Computed values

Calculations on Pd_Zn^0 in Sc4Ir2PdZn (R-3m) (cell size N_atoms = 32) with vdW-DF3-opt1 yield a density of states N(E) averaged over approximately EF ± 0.4 eV of 0.571 states/eV per atom.
With optB88-vdW, we obtain for Ge_C (site 7 of 7) in TaSi6C7 (R3m) (doped with 3.57% germanium) a density of states N(E) averaged over approximately EF ± 0.4 eV of 0.166 states/eV per atom.
With HSE, we obtain for Ta2Ru3Co3 (Pmm2) a density of states N(E) averaged over approximately EF ± 0.4 eV of 0.666 states/eV per atom.
Calculations on Li_Mg in Mg2Sc3Cu (P4/mmm) (1 out of 8) with HSE yield a density of states N(E) averaged over approximately EF ± 0.4 eV of 0.597 states/eV per atom.